- Ag(111) on NaTaO3(010) (orthorhombic perovskite structure): r²SCAN+rVV10 interlayer distance at the interface 2.51 angstrom
- film of cubic MgAg (111) on cubic LaRu<sub>2</sub> (111): r²SCAN+rVV10 W<sub>sep</sub> 2.22 J/m^2, d<sub>min</sub> (film–substrate) 2.61 angstrom, junction contact potential 0.649 eV
- Zn<sub>0.25</sub>Mg<sub>0.75</sub>S<sub>0.4375</sub>Te<sub>0.5625</sub>/ZnSe<sub>1−x</sub>Te<sub>x</sub> (x = 0.9375) heterojunction, (001) orientation, at the in-plane lattice constant of ZnTe: HSE06 + spin-orbit coupling ΔE<sub>c</sub> (second layer relative to the first layer) 0.156 eV, ΔE<sub>v</sub> (first layer relative to the second layer) -0.804 eV, theoretical E<sub>g</sub>(first layer) 2.54 eV, theoretical E<sub>g</sub>(second layer) 1.89 eV
- film of A15 Nb<sub>3</sub>Au (111) on hexagonal Ru (0001): r²SCAN+rVV10 W<sub>sep</sub> 4.61 J/m^2, d<sub>min</sub> (film–substrate) 2.50 angstrom, junction contact potential -1.26 eV